{"formula": "α-gallium oxide", "sg": "R-3c", "case": "substitutional iron on the gallium site, q = +2, spin state 2S = 3", "xc": "r2SCAN", "displacement of Fe from the lattice site [Å]": 0.13}
{"formula": "clean (0001) surface of β-Si3N4", "case": "F atom (bonded to Si of the surface; F-surface Si 1.61 Å) of reacted CF4 (split into CF2 (on N) and 2 × F (on Si)), surface coverage 0.67 nm⁻²", "xc": "PBEsol ΔSCF on r2SCAN+rVV10 geometries", "remark": "not checked against measurements; the surface is metastable, as it has a lower form; other products may be lower", "core-level F 1s binding-energy shift (relative to F bonded to C in gaseous CF4) [eV]": -3.75}
{"formula": "amorphous 10:1:1 indium-gallium-zinc oxide", "case": "O atom (bonded to 3 In at 2.13 to 2.15 Å), defect-free quenched configuration #5", "xc": "HSE06 on r2SCAN geometries", "remark": "such values missed their lab check; a learned potential made the glass", "quadrupole coupling C_Q of ¹⁷O [MHz]": 5.03}
{"formula": "amorphous In-Ga oxide (In:Ga = 2:1)", "case": "O atom (bonded to 2 In and 1 Ga; 3.89 Å from the defect) at an O vacancy holding one H (charge -1; as H on metal; the missing O was bonded to 2 In and 2 Ga; nearest metals In at 1.9 Å, Ga at 2.1 Å, In at 2.2 Å, Ga at 2.3 Å and Ga at 3.4 Å)", "xc": "r2SCAN", "remark": "such values missed their lab check; a learned potential made the glass; it may ionize in a larger cell; metals trap two of the electrons, and in HSE06 such forms are almost never as stable as charge +1; includes a lasting rearrangement of the glass", "quadrupole coupling C_Q of ¹⁷O [MHz]": -3.57, "field-gradient asymmetry η": 0.89}
{"formula": "amorphous 4:2:3 indium-gallium-zinc oxide", "case": "Zn atom (neighbours O at 1.92, 1.99 and 2.00 Å; H at 1.58 Å; nearest metal In at 3.02 Å; 1.58 Å from the defect) at an O vacancy with one H 3.7 Å away (charge -1; as H on metal; the missing O was bonded to 1 In, 1 Ga and 2 Zn; the metals nearest to the vacant site are Zn at 1.6 Å, In at 2.0 Å, In at 2.2 Å, Zn at 2.3 Å and Ga at 3.0 Å)", "xc": "LAK on r2SCAN geometries", "remark": "such values missed their lab check; a learned potential made the glass; it may ionize in a larger cell; metals trap two of the electrons, and in HSE06 such forms are almost never as stable as charge +1", "quadrupole coupling C_Q of ⁶⁷Zn [MHz]": -20.3, "field-gradient asymmetry η": 0.56}
{"formula": "single W adatom on graphene with its in-plane lattice constant expanded by 1.5% in both directions", "xc": "transition-state theory on PBEsol", "remark": "the same calculation in r2SCAN+rVV10 missed its lab check on barriers; assumes that the spin changes freely along the path; functionals disagree on its spin; the prefactor is assumed, and may be tenfold off", "rate per path of hopping in the easiest direction (25 °C) [s⁻¹]": 1.2e+06, "rate per path of hopping in the easiest direction (100 °C) [s⁻¹]": 3.4e+07, "rate per path of hopping in the easiest direction (250 °C) [s⁻¹]": 1.6e+09, "rate per path of hopping in the easiest direction (400 °C) [s⁻¹]": 1.5e+10}
{"formula": "GaAl3P4", "sg": "P-43m", "case": "interstitial Cr, an ordered alloy", "xc": "r2SCAN", "distance from the Cr atom to its nearest neighbour, P (charge +2) [Å]": 2.38}
{"formula": "hydroxylated alpha-Al2O3 (0001) surface with 15.3 bridging OH groups per square nanometre", "case": "reaction (O)2Al(OiPr)* + H2O → (O)2Al(OH)* + iPrOH (co-reactant's ligand exchange; following O-H* + AlMe2(OiPr) → O-AlMe(OiPr)* + CH4 and then O-H* + O-AlMe(OiPr)* → (O)2Al(OiPr)* + CH4; the grafted Al is bonded to two O and one OH of the surface), surface cell area 1.37 nm²", "xc": "r2SCAN+rVV10", "remark": "this method missed its lab check on barriers", "activation barrier (from the adsorbed state) [eV]": 0.81, "transition-state energy (relative to the separated reactants) [eV]": 0.02, "reverse barrier (from the adsorbed products) [eV]": 0.08, "overall barrier (largest rise from any state to a later one, desorption included) [eV]": 0.92}
{"formula": "antipolar Pbca Hf0.5Zr0.5O2 (001) slab in vacuum (6 cation layers)", "case": "indexed with a = 10.0 Å, b = 5.2 Å, c = 5.1 Å, alternating Hf/Zr planes, +3% in-plane biaxial strain, unpassivated", "xc": "r2SCAN+rVV10", "remark": "not checked against measurements; it may have no barrier to the lower form; only metastable", "effective coordination number in cation layer 1 (counted from the face with the higher vacuum level)": 4.9, "effective coordination number in cation layer 2 (counted from the face with the higher vacuum level)": 6.3, "effective coordination number in cation layer 3 (counted from the face with the higher vacuum level)": 6.4, "effective coordination number in cation layer 4 (counted from the face with the higher vacuum level)": 6.4, "effective coordination number in cation layer 5 (counted from the face with the higher vacuum level)": 6.3, "effective coordination number in cation layer 6 (counted from the face with the higher vacuum level)": 4.9}
{"formula": "molybdenum disilicide (MoSi2)", "sg": "I4/mmm", "case": "vacancy-mediated cadmium diffusion, Si-site substitutional–vacancy pair, vacancy also on the Si site", "xc": "RPBE on r2SCAN geometries", "remark": "not checked against measurements; may not be converged with the cell's size", "solute-vacancy binding energy (positive if they attract) [eV]": -0.02}
{"formula": "wurtzite aluminum nitride", "sg": "P6_3mc", "case": "substitutional hafnium on the aluminum site, charge -1, spin 1, about Cs symmetry, nucleus: Al with 4 N at 1.87 to 1.90 Å, 3.07 Å from the atom with the most spin", "xc": "PBEsol on HSE06 geometries", "remark": "the ground state is unsure; the isotropic part lacks core polarization", "isotropic ²⁷Al hyperfine coupling a [MHz]": 20.0, "axial ²⁷Al hyperfine coupling b (A∥ = a + 2b) [MHz]": -0.25}
{"formula": "TaC", "sg": "Fm-3m", "case": "Cd migration by the vacancy mechanism, on Ta's site, paired with a vacancy of Ta, rich limits set by the pure elements or spontaneous vacancies, ignoring other compounds", "xc": "r2SCAN", "remark": "this method missed its lab check; an upper bound; diffusion in real samples may be far faster", "activation energy of diffusion with equilibrium vacancies (Ta-rich) [eV]": 7.83, "activation energy of diffusion with equilibrium vacancies (C-rich) [eV]": 7.20}
{"formula": "α-SiO2(0001) (quartz) bearing 9.7 geminal Si-OH groups per nm²", "case": "ordered monolayer of the aminosilane C11H19NSi (O-H* + R-SiMe2(NMe2) → O-SiMe2R* + HNMe2, R = benzyl), packing density 2.44 molecules/nm², 2 per supercell", "xc": "r2SCAN+rVV10 on rev-vdW-DF2 geometries", "remark": "this kind of calculation missed its lab check; such changes were mostly too negative", "change in work function on coating (the step in the vacuum level, with no band bending) [eV]": -0.71}
{"formula": "rock-salt MgO with 8 Zn for Mg in 16 formula units", "case": "one quasi-random cell, stress-free", "xc": "LDA", "remark": "not checked against measurements", "energy relative to 0.5 rock-salt MgO + 0.5 wurtzite ZnO [meV per formula unit]": 97.1}
{"formula": "monoclinic zirconia", "sg": "P2_1/c", "case": "complex of substitutional magnesium on the zirconium site and substitutional tantalum on the zirconium site, charge -2, spin 1/2, about C1 symmetry, nucleus: Zr with 7 O at 1.98 to 2.37 Å, 3.87 Å from the atom with the most spin", "xc": "DD-PBE0 on HSE06 geometries", "net spin on the atom (in its Voronoi cell) [electrons]": 0.033}
{"formula": "Cd-substituted ZnS in the layered hexagonal phase, kept flat, with Cd at 16.7% cation-site occupancy", "case": "fully relaxed, single Zn40Cd8S48 SQS", "xc": "HSE06 on r2SCAN+rVV10 geometries", "remark": "this method missed its lab check", "computed band gap (counting any defect levels) [eV]": 2.6}
{"formula": "reaction Ru(CH2CHCH2)2(cod)* → Ru(CH2CHCH2)(CH2CCH2)(cod)* + H* on Ru(0001) precovered with 10.1 H per nm²", "case": "1.59 nm² cell, cod: 1,5-cyclooctadiene", "xc": "harmonic transition-state theory on r2SCAN+rVV10//rev-vdW-DF2", "remark": "the same calculation in rev-vdW-DF2 missed its lab check on clean surfaces' barriers; the search may have missed a lower arrangement of the layer; any barrier to entering the layer is left out; may be too fast, as any rise to the separated fragments isn't counted", "log10 of the reaction probability per collision from the gas (300 °C, if the layer doesn't block it)": 0.0}
{"formula": "interstitial O near the interface of amorphous Al2O3 on amorphous In3GaZn2O8", "case": "2.9 Å into the amorphous Al2O3 from interface 2, bonded to 2 Al + 1 In at charge +2, bonded to 2 Al + 1 Zn at charge -2", "xc": "HSE06", "remark": "one site in one model; includes a wider rearrangement of the stack; the defect moves or rebonds away from this site; not converged with the cell's size; its depth differs with its charge; this method missed its lab check", "effective correlation energy U (charge -1) [eV]": -1.18}
{"formula": "Ti(N(CH3)2)2Cl2 adsorbed on Si-terminated C54-TiSi2(111) precovered with 13.9 H per nm²", "case": "1.36 nm² surface supercell", "xc": "r2SCAN+rVV10//rev-vdW-DF2", "remark": "the same calculation in rev-vdW-DF2 missed its lab check on clean surfaces; the surface itself rearranges; may include a further rebuilding of the surface; it binds differently on the clean surface", "change in adsorption energy from the clean surface (positive if weaker) [eV]": 1.16}
{"formula": "C interstitial near the Al2O3/4H-SiC(0001) interface", "case": "interface 2, 4H-SiC (000-1) (C face)/amorphous Al2O3, d = 4.4 Å into the Al2O3, in the +2 charge state bonded to 1 Al + 2 O, in the -2 charge state to 3 Al + 1 O", "xc": "HSE06", "remark": "one site in one model; the defect moves or rebonds away from this site", "net spin moment (charge state -2) [μB]": 0.00, "length of the C atom's shortest bond, to O (charge state -2) [Å]": 1.583, "intrinsic atomic orbital (IAO) charge of the C atom (charge state -2) [e]": -0.77}
{"formula": "amorphous InGaZnO4", "case": "Zn atom (neighbours O at 1.96, 2.00 and 2.03 Å; H at 1.57 Å; nearest metal Zn at 2.72 Å; 1.57 Å from the defect) at an O vacancy with one H 2.3 Å away (charge +1; as H on metal; the missing O was bonded to 1 In, 1 Ga and 2 Zn; the metals nearest to the vacant site are Ga at 2.0 Å, Zn at 2.2 Å, Zn at 2.4 Å, In at 3.0 Å and Ga at 3.1 Å)", "xc": "LAK ΔSCF on r2SCAN geometries", "remark": "not checked against measurements; a learned potential made the glass; without the cell's charged background, about 0.2 eV higher per unit of positive charge", "core-level Zn 2p binding-energy shift (relative to its element's mean in the defect-free film) [eV]": 0.07}
{"formula": "SOCl2 on a (2×2)-O overlayer at fcc hollows on Ir(111), θ_O = 1/4 ML", "case": "not dissociated, surface concentration 0.98E14 cm-2", "xc": "r2SCAN+rVV10", "remark": "at best metastable, as a reacted form is lower in r2SCAN+rVV10", "shortest bond from adsorbate S to surface Ir [Å]": 2.18, "largest change in S-Cl bond length on adsorption [Å]": 0.012, "largest change in S-O bond length on adsorption [Å]": -0.001}
{"formula": "initially bare In0.5Ga0.5As(110), after adsorbing 8.2 Cl per nm²", "case": "1.46 nm² cell", "xc": "HSE06//r2SCAN+rVV10", "remark": "a rebuilt layer, which a real surface needn't reach; r2SCAN+rVV10 missed its lab check on level shifts; the alloy is an ordered stand-in", "shift of the vacuum level from the unmodified surface (against the potential deep in the slab) [eV]": 1.23}
{"formula": "aqueous reaction HOCl + H16Si10 (SMILES [SiH2]1[SiH]2[SiH2][SiH]3[SiH2][SiH]1[SiH2][SiH]([SiH2]2)[SiH2]3) → HCl + H16OSi10 (SMILES O[SiH]1[SiH]2[SiH2][SiH]3[SiH2][SiH]([SiH2]2)[SiH2][SiH]1[SiH2]3)", "case": "in pure water, 1 M undissociated molecules, continuum solvation only", "xc": "LC-ωPBE-D3(BJ)/SMD//B3LYP-D4", "remark": "checked against only a few measurements", "Gibbs energy of reaction at 25 °C [kJ/mol]": -321.2}
{"formula": "Si(OEt)4 adsorbed on bare Pd(111)", "case": "not dissociated, surface concentration 0.95E14 cm-2", "xc": "r2SCAN+rVV10", "remark": "this method missed its lab check", "adsorption energy (negative if bound) [eV]": -1.76}
{"formula": "Si(100)-(2×1), with one H on each dimer atom", "case": "reaction Si-H* + Sn(iPr)(NMe2)3 → Si-Sn(iPr)(NMe2)2* + HNMe2 (ligand exchange on a hydrogen-ended surface), 1.18 nm² cell", "xc": "HSE06-D3(BJ)//r2SCAN+rVV10", "remark": "its k-points omit Γ, so the gap may be too wide", "lowest unoccupied level of the slab (after the step, with any gaseous product gone, relative to vacuum) [eV]": -3.18}
{"formula": "initially clean Cu(110) surface with N at a coverage of 16.7 × 10¹⁴ cm⁻²", "case": "recoil ejection of N from the surface, N knocked outward at 0° to the surface normal, starting 0.05 Å below the highest atom, 4 N-Cu bonds to the substrate, 0.72 nm² supercell at 0 K", "xc": "r2SCAN+rVV10 on r2SCAN geometries", "remark": "the same calculation in r2SCAN missed its lab check on differences between elements' cohesive energies", "frozen-atom removal energy (to take neutral N far away with every atom frozen) [eV]": 5.73}
{"formula": "the reaction AlH2(acac)* → AlH2* + acac* on Pt(111)", "case": "acac: acetylacetonate", "xc": "harmonic transition-state theory on RPBE//rev-vdW-DF2", "remark": "the path may rise further; only an estimate, as no saddle converged; further bonds break past the saddle", "log10 of the reaction probability per collision from the gas (300 °C)": -19.1}
{"formula": "4H-SiC(0001) slab with one H adsorbed on every first-layer Si atom", "case": "band of the umbrella of CH3 bonded to N (mixed with the antisymmetric deformation of CH3 bonded to N; 6 modes per cell) at the reacting site after the step Si-H* + Hf(NMe2)4 → Si-Hf(NMe2)3* + HNMe2, 1.0 nm² supercell", "xc": "r2SCAN+rVV10", "remark": "the product may have lower forms", "harmonic wavenumber (intensity-weighted mean) [cm-1]": 1443, "harmonic wavenumber with D in place of H [cm-1]": 1101}
{"formula": "(110) RuAl with 4.0 F nm⁻² on its terrace", "case": "etch step *RuF4 + *F → RuF5(g) (the Ru is an adatom, and takes F from the terrace), surface unit cell of 1.00 nm²", "xc": "r2SCAN+rVV10", "remark": "r2SCAN+rVV10's magnetism here may be an artefact; the open-shell product is less sure", "zero-point correction to the reaction energy (to the separated products) [eV]": -0.01}
{"formula": "reaction of [B(OH)4]⁻ with C6H8O7 in water to give [B(C6H5O7)(OH)]⁻ and 3 H2O", "case": "ligand, in any protonation state: citrate", "xc": "r2SCAN-D4/SMD//B3LYP-D4 with no outer waters", "remark": "not checked against measurements, and ωB97M-V/SMD's mean absolute error on binding constants is 9.3 log units", "log10 of the equilibrium constant at 25 °C": 15.1}
{"formula": "short-circuited thin-film capacitor of (001)-oriented P4mm PbTiO3 contacted by the SrO planes of two SrRuO3(001) electrodes", "case": "17 cation planes thick, ending in TiO2, cubic perovskite SrRuO3 strained to fit the film, abrupt single-domain model, with Al in place of all the outermost cations at its top interface, polarized toward the top interface, reached by spontaneous reversal from the opposite polarity", "xc": "PBEsol on r2SCAN+rVV10 geometries", "remark": "not checked against measurements; sensitive to spin; carriers spilled into the film in r2SCAN+rVV10, so barriers and fields reflect a pinned band edge, not the interface; sensitive to spin in the reference capacitor; a band edge is near the Fermi level in r2SCAN+rVV10, so carriers may spill into the film in the reference capacitor", "shift of the top interface's electron barrier from the stoichiometric interface's (with the stoichiometric capacitor polarized the opposite way) [eV]": -0.38}